| Formula | Case | Theory | Remark | Energy relative to AbA BaB stacking [meV per unit cell] | Vertical distance between the nearest atomic planes of adjacent layers [Å] |
|---|---|---|---|---|---|
| bilayer of WSSe (S-W-Se from the bottom) on WSe2 in AbA AcA stacking | stacking listed bottom to top, anions in uppercase, layers strained to a common in-plane lattice constant | optB86b-vdW | not checked against measurements; sensitive to the choice of valence shells | 70.87 | 3.685 |
| two-layer heterostack of H-WSTe atop MoSe2 with an AbA CbC stacking sequence and Te below and S above the upper layer's W plane | stacking listed bottom to top, anions in uppercase, layers strained to a common in-plane lattice constant | rev-vdW-DF2 | not checked against measurements; sensitive to the choice of valence shells | 41.08 | 3.513 |